- Ca₂MgPAs [Cmc2₁, No. 36]: PBEsol bulk modulus K 50 GPa
- In3AlAs3Sb [Pmm2]: HSE06 bulk modulus K 57 GPa
- ZnSnBr6 [R-3]: PBEsol bulk modulus K 25 GPa
- Co₂In₂Ge [P3̄m1, No. 164]: SevenNet-0 (machine-learned potential) bulk modulus K 113 GPa